Simulation summary

Within DFT (r2SCAN), a neutral missing Ni atom in MgAgAs-type HfNiSn (Ni-rich regime) is found to have a formation energy of 2.4 eV.

Within DFT (r2SCAN), Ti6Ta3Au4C6 [R3m] is found to have a volume of 13 Å³/atom.

Pm8Al3N6 [P2/m] was studied in DFT (r2SCAN), where its volume equals 19 Å³/atom.

Within r2SCAN+rVV10, Sr2Bi2O5 [P-3] is found to have a magnetic moment of 0.0 μB/atom.

In7GaS8 [Pm] was studied in r2SCAN+rVV10, where its binding energy of a hydrogen-like acceptor equals 35.8 meV, its orbital radius of a hydrogen-like acceptor equals 13.4 Å, its binding energy of a hydrogen-like donor equals 24.6 meV, its orbital radius of a hydrogen-like donor equals 19.5 Å and its static permittivity that screens a point charge equals 14.8.

Ta5Se2 [#128] was studied in r2SCAN+rVV10, where its volume equals 19 Å³/atom.

Sr4In [#57] was studied in DFT (r2SCAN), where its formation energy equals -0.2 eV/atom.

Within r2SCANh, Ni27MnO28 [C2/m] is found to have a calculated band gap of 3.2 eV.

Within DFT (r2SCAN), the Hf2TiW3(10-12) surface [#194] is found to have a work function of 3.9 eV.

MgWN2 [#11] was studied in r2SCAN+rVV10, where its volume equals 10 Å³/atom.

Within the study of doping limits (r2SCAN, against HSE06's band edges), Cu2GeO3 [#9] is found to have a n-type doping limit below the conduction-band bottom of 0.69 eV and a p-type doping limit above the valence-band top of -0.31 eV.

the Pd7PtIn2Al2(10-1) surface [#6] was studied in r2SCAN+rVV10, where its surface energy equals 1.8 J/m2.